First-principles data

At the r2SCAN meta-GGA level, CdSb2Zn [P21/c, No. 14] shows a G of 27 GPa and a tensile modulus of 68 GPa.
According to linear response in r2SCAN, MgAl2 [Fd-3m] has an electron-phonon coupling strength of 0.42.
According to r2SCAN meta-GGA, Ga4Sb3Sn [I-42m, No. 121] has a mean atomic volume of 28.9 Å^3/atom.
According to r2SCAN+U, V2WO8 [P212121] (temperature: 300) has a lattice thermal conductivity along the most conductive direction at 300 K (BTE, r2SCAN+U) of 1.68 W/mK, a κ_l,avg (300 K, isotopically pure, BTE, r²SCAN+U) of 1.45 W/mK, a r2SCAN+U BTE 4ph share of heat-carrying phonon scattering at T = 300 K of 21.8 %, a phonon mean free path at 50% cumulative lattice thermal conductivity at 300 K (BTE, r2SCAN+U) of 1.5 nm, a r2SCAN+U phonon thermal conductivity in the a direction at 300 K from Boltzmann transport theory of 1.68 W/mK and a b-axis κ_L at 300 K from the phonon BTE with r2SCAN+U of 1.37 W/mK.
According to r2SCAN+rVV10, strontium metasilicate [Pm-3m, No. 221] has a ρ_calc of 5.59 g/cm^3, an energy relative to competing phases of 232 meV per atom and an atomisation energy per atom of 6.12 eV atom⁻¹. In experiments on SrSiO3 (monoclinic, C2/c), the density is 3.65 g/cm³.
According to Boltzmann equation in r2SCAN+U, Ni3O4 [Cmmm, No. 65] (temperature: 300) (remark: without scattering by spins) has an average lattice thermal conductivity at 300 K from the Boltzmann transport equation with r2SCAN+U of 23.72 W/mK, a r2SCAN+U phonon thermal conductivity at 300 K in the direction of poorest heat conduction of 17.46 W/mK and a κ_lat anisotropy (most conductive over least conductive direction) at T = 300 K calculated with r2SCAN+U of 2.
According to r2SCAN+rVV10, GaSe3W [P3, No. 143] has a mean atomic volume of 23.0 Å^3/atom.
According to AMSET without the carriers' screening of phonons (r2SCAN's bands fitted to HSE06's, with spin-orbit coupling), magnesium polonide [R-3m, No. 166] (temperature: 900, bands: hse06, carriers: electrons, doping: 19) has a S (AMSET, n_e = 10¹⁹ cm⁻³, T = 900 K) of -276 μV K⁻¹, an AMSET power factor at 900 K and optimal electron doping of 19.0 μW/(cm K²), a (S²σ)_max along the best-performing axis (n-type, T = 900 K, AMSET) of 26.3 μW/(cm K²), an AMSET n-type PF_best/PF_worst at 900 K and the optimal doping for the best axis of 4.5 and a peak dimensionless figure of merit for electron carriers at 900 K with an assumed phonon thermal conductivity κ_ph of 0.80.
According to r2SCAN meta-GGA, LuSc6Se8 [Fm-3m, No. 225] has a net spin moment of 0.00 μB/atom.
According to r2SCAN+rVV10, Hf6Pt7S28Sn [R-3, No. 148] has a net spin moment of 0.00 μB/atom.
According to r2SCAN+rVV10, HgCd2ZnSe4 [I-42m] has a G of 17 GPa and a tensile modulus of 46 GPa.
According to r2SCAN meta-GGA, the (010) surface of Mg4ZrN4 [P-1] has a specific surface energy of 1.46 J/m^2.
At the DFT (PBEsol) level, H6MgZr2 [P-3m1, No. 164] shows an electrical resistivity of a square nanowire 8 nm wide at 300 K of 30.8 μΩ·cm.
At the r2SCAN meta-GGA level, AlAs2RbZn [I-4m2, No. 119] shows a formation energy per atom of -0.63 eV atom⁻¹.
At the r2SCAN meta-GGA level, Al2CuRh [Fm-3m, No. 225] shows a compression modulus of 174 GPa.
According to HSE06 hybrid DFT, orthorhombic zinc germanium nitride (temperature: 300) has a lattice thermal conductivity along the c axis at 300 K (BTE, HSE06) of 67.44 W/mK.
According to r2SCAN+U, Al2FeO12P3 [R-3c, No. 167] has a mean atomic volume of 11.1 Å^3/atom.
At the r2SCAN meta-GGA level, Mn2NiSb3Ti3 [Imm2, No. 44] shows a formation energy per atom of -0.43 eV atom⁻¹.
According to r2SCAN+U, Ba4FeO12Os2Sr [R-3m, No. 166] has a mean atomic volume of 14.4 Å^3/atom.
At the r2SCAN meta-GGA level, ClK3Se2Te [Amm2, No. 38] shows a high-frequency dielectric constant ε_∞ (r2SCAN) of 3.66.
At the r2SCAN+U level, FeOF [Pnma] shows a ρ_calc of 4.40 g/cm^3. Experiment gives FeOF (rutile, P42/mnm) a density of 4.56 g/cm³ (X-ray density, X-ray cell).
According to strained cells' stresses (r2SCAN), AgAs2 [Pca21, No. 29] has a longitudinal modulus C_L as entered in AMSET of 83 GPa.
At the DFT (PBEsol) level, Be2Pd [R-3m, No. 166] shows a G of 69 GPa and a tensile modulus of 184 GPa.
According to r2SCAN+rVV10, LiMgS3Tm [Imm2, No. 44] has a compression modulus of 70 GPa.